Calculated properties

Crystal & Space group & System & Theory & WF [eV] \\
\hline
HfPtPd2 & - & thin (100)-oriented layer, ~10 Å slab cut parallel to {110} of the tetragonal parent structure, with Ag occupying the outermost Pd sites & DFT (PBEsol) & 4.50 \\
Zr2Pd2Au & Cmcm & (001) surface, 4.9 Å film & r2SCAN meta-GGA & 3.94 \\